[DFT (LDA)] V4WRu (Cmmm): computed energy band gap = 0.0 eV
[DFT (r2SCAN)] PdPt5Fe2 (I4/mmm, No. 139) (remark: not the ground state): crystallographic density Dx = 16.91 g/cm³, average distance from each atom to its closest neighbor = 2.746 Å, unit-cell parameter a = 5.497 Å, lattice parameter c = 7.757 Å, ⟨dNN⟩ (Pd site, 12-fold coordination) = 2.747 Å
[DFT (r2SCAN)] ordered Cd0.25Hg0.25Zn0.5S (Cm, No. 8), uniaxial [010] strain of +1.5%: E_strain = 1.000 meV/atom, longitudinal stress in uniaxial tension (+) or compression (−) = 0.948 GPa
[DFT (LDA)] ordered WNbS0.5Se3.5 (P3m1, No. 156) (remark: doubtful: it includes the strain energy of another functional's geometry): formation energy per atom = -0.8 eV atom⁻¹